r2SCAN+rVV10 gives BaSn₄Bi₂ (C2/m, monoclinic) a lightness (L*) of 87, a CIE a* of 2, a b* (CIELAB color) of 0.00 and a chroma (C*ab) of 2.
r2SCAN gives Ag₅TeO₅ (C2/m, monoclinic) a Re(ε) at 633 nm of 3.4 and an imaginary part of the dielectric constant at a wavelength of 633 nm of 3.8.
r2SCAN gives PtCu₅Zn₄ (C2/m, monoclinic) an enthalpy of formation of -0.2 eV atom⁻¹.
r2SCAN predicts that CaLaInAl (F-43m) has an ε2^inter(0.5 eV) of 7.4, an ε2^inter(0.75 eV) of 16, an ε2^inter(1 eV) of 18, an ε2^inter(1.25 eV) of 24, an ε2^inter(1.5 eV) of 24 and an ε2^inter(2 eV) of 31.
r2SCAN gives Pr₂Co₃Ge₅ (Ibam, orthorhombic) a total magnetic moment without the 4f contribution of 0.91 μB per formula unit, a magnetisation excluding the 4f contribution of 0.062 T and a spin polarization P at EF (%, excl. 4f moments) of -11.
r2SCAN+rVV10 predicts that Ba₂TmPaS₆ (P2₁/c, monoclinic) has an energy offset between the first and second valence bands of 0.00 eV.
r2SCAN+U predicts that CsMnF₄·2H₂O (C2/c, monoclinic) has an electron effective mass m* of 28.00 m0.
r2SCAN gives PrCo12B6 (R-3m) an occupation n_5d per Pr atom of 2.2, a band center ε_5d − EF of occupied Pr states of -2.99 eV, an occupation n_3d per Co atom of 7.8, a band center ε_3d − EF of occupied Co states of -2.30 eV, an occupation n_2p per B atom of 2.7 and a band center ε_2p − EF of occupied B states of -4.33 eV.
r2SCAN gives MgZn₁₄Ga (Amm2, orthorhombic) an average Mg Bader charge of 1.57 e, an average Zn Bader charge of -0.07 e and an average Ga Bader charge of -0.52 e.
r2SCAN predicts that NiCd (Fd-3m, cubic) has an enthalpy of formation of 0.0 eV atom⁻¹.
r2SCAN predicts that Hg3HfSe2F6 (P-3m1) has a dNN(Hf–F) of 2.01 angstrom and a dNN(Hg–Se) of 2.50 angstrom.
r2SCAN gives Rh₇In₃ (C2/m, monoclinic) a ħω_p of 3.31 eV, a Fermi-surface rms average of vF of 2.57 ×10⁵ m/s, an interconnect figure of merit ρλ of 12.8 ×10⁻¹⁶ Ω m², a lowest free-carrier plasma energy of 2.70 eV, a largest principal plasma frequency of 3.79 eV and a ρλ product along the best axis of 10.8 ×10⁻¹⁶ Ω m².